DFT results

Crystal, Space group, Case, Functional, Remark, A_iso(⁸⁹Y) [MHz], Y-89 axial HFCC b (A∥ = a_iso + 2b) [MHz]
cubic yttrium(III) oxide, Ia-3, "Bi_Y center, charge +1, spin 1/2, on the Y site with 6 O at a mean 2.28 Å, about S6 symmetry, nucleus: Y with 6 O at 2.24 to 2.33 Å, 4.03 Å from the atom with the most spin, mean of 6 alike", DD-PBE0 on HSE06 geometries, this charge is never the stable one; the isotropic part lacks core polarization, -1.15, -0.33